Formula	Symmetry	Functional	Formation enthalpy [eV per atom]
In₄N₃Sb	R3m	PET-OMat-S (machine-learned potential)	0.13